DFT results

CuTb2KSe4 (space group Cmcm, No. 63), (130) face; r²SCAN; surface energy σ 0.4 J/m2
In2BaTe4 (space group Cccm, No. 66), (011) face; r²SCAN; surface energy σ 0.2 J/m2
Zr3La2Si4 (space group P2_1/c, No. 14), (20-1) face; r²SCAN; surface energy σ 1.4 J/m2
NiHoO3 perovskite (space group Pnma, No. 62), (100) face; r²SCAN; surface energy σ 1.6 J/m2